Crystal & Space group & Method & Remark & Transverse speed of sound in a polycrystal [km/s] & Elastic Debye temperature [K] \\
\hline
ordered YAgSe0.75S0.25Te & Cm, no. 8 & MACE-MPA-0 (machine-learned potential) & - & 1.543 & 171.9 \\
Pd2CoNiSn8 & I4/mmm, no. 139 & PET-OMat-S (machine-learned potential) & - & 1.413 & 169.9 \\
YGaCu2O4 & Imm2, no. 44 & SevenNet-l3i5 (machine-learned potential) & - & 2.759 & 388.5 \\
La3Au3Al5Ga & Cm, no. 8 & PET-OMat-S (machine-learned potential) & - & 2.321 & 271.5 \\
EuIrPt & Imma, no. 74 & MACE-MPA-0 (machine-learned potential) & - & 1.923 & 240.0 \\
Pt2FeNi2Si2 & C2/m, no. 12 & SevenNet-0 (machine-learned potential) & - & 1.676 & 242.1 \\
RbSc5Te4Se4 & Cm, no. 8 & PET-OMat-S (machine-learned potential) & - & 1.970 & 211.7 \\
HfMoO5 & C2/c, no. 15 & PBEsol & doubtful: it relaxed to a cell whose proportions differ from the given one's by over 8% & 2.139 & 275.1 \\
Cs4Ca4AsPSb2 & I4mm & PBEsol & - & 1.661 & 163.4 \\
Cu2ZnIn2Se2S3 & Cm, no. 8 & PBEsol & - & 2.235 & 267.6 \\
Nb4VW3 & Cmmm, no. 65 & MACE-MPA-0 (machine-learned potential) & - & 2.436 & 319.2 \\
TaMo3W2Al2 & I4mm, no. 107 & MACE-MPA-0 (machine-learned potential) & - & 2.489 & 331.8 \\